W on S's site beside a vacancy of S across the layer in free-standing monolayer 2H-WS2 by hybrid DFT (HSE06) (remark: not checked against measurements) → neutral formation energy E_form (μ_W from bcc W, μ_S from α-S) 9.74 eV, formation energy in charge state 0 with the chemical potentials at the W-rich limit 6.99 eV, formation energy in charge state 0 with the chemical potentials at the S-rich limit 12.48 eV